First-principles data

1. marcasite FeTe2: PBE (remark: doubtful: so small a gap may close between the k-points) calculated Eg 0.09 eV; vs measured: band gap 0.92 eV (marcasite, polycrystal, thermal gap, from data above 600 K)